Within r²SCAN, SrInTa2O6 (space group Fm-3m) is found to have a theoretical band gap E_g of 0.0 eV. Within DD-r2SCANH with spin-orbit coupling, Cs2HgZnF6 (space group P-6m2) is found to have a theoretical band gap E_g of 6.9 eV. Within HSE06+D3, LiSnF3 (space group Cmc21) is found to have a theoretical band gap E_g of 4.7 eV. Within r2SCAN+rVV10, Bi2MnO3F3 (space group P2_1) is found to have a theoretical band gap E_g of 1.1 eV. Within HSE06, LaWO4Br (space group P-1) is found to have a theoretical band gap E_g of 3.8 eV. Within HSE06+D3, Cs2TlCuF6 (space group Fm-3m) is found to have a theoretical band gap E_g of 2.0 eV. LiBiSe2 (space group Fd-3m) was studied in HSEsol, where its theoretical band gap E_g equals 2.0 eV. Within r²SCAN, KFe(CN)2 (space group Cm) is found to have a theoretical band gap E_g of 0.7 eV.